Calculated properties

the (010) Cs2TeO2F4 surface (space group C2/m) (film 12.5 angstroms in thickness) was studied in DFT (PBEsol), where its E_vac − E_CBM equals 3.19 eV.
Zr substituting for Pb in rock-salt PbSe (space group Fm-3m) (1 in 16) was studied in DFT (PBEsol) (remark: doubtful: the moment doesn't fit the electron count, so bands are partly filled on this k-mesh), where its net magnetic moment of the simulation cell (spin only) equals 0.750 μB and its maximum atom-resolved spin moment equals 0.092 μB.